Within PET-OMat-S (machine-learned potential), Cu2SnS2Se in Cmc21 is found to have a Hill shear modulus of 23.51 GPa, an E$_{VRH}$ of 62.51 GPa, a Poisson's ratio (Voigt–Reuss–Hill average) of 0.329, a longitudinal sound velocity v$_{l}$ (polycrystalline) of 4.302 km s⁻¹, an aggregate shear-wave velocity V$_{S}$ of 2.170 km s⁻¹ and a θ$_{D}$^el of 260.3 K.
Within MACE-MPA-0+D3(BJ) (machine-learned potential), ZnCd$_{2}$O$_{3}$ in Cc, #9 is found to have a volume of 14.9 Å³ per atom.